[LDA] ordered RuAl0.25Ga0.75 in Im-3m: volume = 13.0 Å³/atom
[r2SCANh] ordered Mg0.75Zn0.25Te in P-43m: volume = 32.3 Å³/atom
[r2SCAN] MgTiGa6 in P4/mmm: volume = 16.3 Å³/atom
[MACE-MPA-0+D3(BJ) (machine-learned potential)] Sn3S4Se2 in P3m1: volume = 23.5 Å³/atom
[PBEsol] W2S5O in C2/m: volume = 26.1 Å³/atom
[PET-OMat-S (machine-learned potential)] Mn3Co in Pm-3m: volume = 11.1 Å³/atom
[AM05] Zr4GaO2S in P-6m2: volume = 14.9 Å³/atom
[r2SCAN] AgSnSb in F-43m: volume = 26.3 Å³/atom
[PBEsol] TiMo2Al2 in P4/mbm: volume = 15.2 Å³/atom
[PET-OMAD-S (machine-learned potential)] ordered AgGa0.5In0.5S2 in I-4: volume = 22.4 Å³/atom
[LDA] Cu2In in Cmcm, under biaxial strain of +1.5% in the (001) plane: volume = 14.6 Å³/atom
[PET-OMAD-S+D3(BJ) (machine-learned potential)] Cs2SeI4 in I4/mmm, under biaxial strain of +3% in the (001) plane: volume = 45.8 Å³/atom